DFT results

formula  space group  experiment  functional  result
Mn4NiRh2Pd  P4/mmm  -  r²SCAN  maximum local moment m_max 3.90 Bohr magnetons; magnetisation μ_0M 1.92 T; magnitude of the spin polarisation of the Fermi-level density of states 37 %; magnetic energy difference ΔE = E_other − E_FM (lowest-energy other order) 65 meV per magnetic atom
Ti4VSiSb2  I4/mcm  -  r²SCAN  density 6.31 g/cm³; atomisation energy per atom 4.80 eV per atom; density of states at the Fermi energy 0.902 per eV per atom
RbBeB3O6  P-6  -  r²SCAN+rVV10  V/N 12.5 Å³ per atom
CsPF6  R-3  -  HSE  calculated band gap 10.01 eV
Ca2MgSi2O7  P-421m  density 2.94 g/cm³ (akermanite, mineral specific gravity)  HSE  calculated E_g (direct) 6.75 eV; density 2.95 g/cm³
K2Cu2HfSe4  C2/m  -  r²SCAN  ΔE_f -1.15 eV per atom
Mg3Mn5O12  P1  -  GGA-PBE  ΔE_f -2.01 eV per atom
post-perovskite CaSnO3  -  CaSnO3 (perovskite type, Pnma): density 5.572 g/cm³ (X-ray cell volume)  r²SCAN  density 5.64 g/cm³; energy relative to competing phases 33 meV/atom; atomisation energy per atom 5.24 eV per atom
TiP2S6  R3  -  DD-r²SCANH  calculated band gap 2.26 eV
MgFe2SiO6  P-1  -  GGA-PBE  maximum local moment m_max 3.44 Bohr magnetons; magnetisation μ_0M 0.00 T; magnetic energy difference ΔE = E_other − E_FM (lowest-energy other order) -398 meV per magnetic atom
K2MgGeO4  I-4  -  r²SCAN+U  magnetization M 0.00 μB per atom
Cs3Mo6Se7  Amm2  -  r²SCAN  V/N 32.6 Å³ per atom
Li3MnBi2  I-42d  -  r²SCAN+rVV10  maximum local moment m_max 4.24 Bohr magnetons; magnetisation μ_0M 0.33 T; magnitude of the spin polarisation of the Fermi-level density of states 100 %; magnetic energy difference ΔE = E_other − E_FM (lowest-energy other order) 102 meV per magnetic atom
Li2CaC  R-3m  -  r²SCAN  V/N 13.6 Å³ per atom
Mn18VO20  P-42m  -  r²SCAN+U  maximum local moment m_max 4.01 Bohr magnetons; magnetisation μ_0M 0.20 T; magnetic energy difference ΔE = E_other − E_FM (lowest-energy other order) -147 meV per magnetic atom
Na2H2S3O10F2  P21212  -  r²SCAN+rVV10  calculated E_g (direct) 6.46 eV